First-principles data

Q: What does LAK on r²SCAN geometries give for an In atom (bonded to 5 O; to 6 O without the defect; 2.36 Å from the defect) at an O vacancy holding one H (charge +1; as H on metal; the missing O was bonded to 3 In and 1 Zn; nearest metals In at 2.1 Å, In at 2.3 Å, In at 2.4 Å, Zn at 2.4 Å and Zn at 3.0 Å) in InGaZnO₄ in the amorphous state (remark: such values missed their lab check, which had only other elements; a learned potential made the glass)?
A: The quadrupole coupling C_Q of ¹¹⁵In is -135 MHz.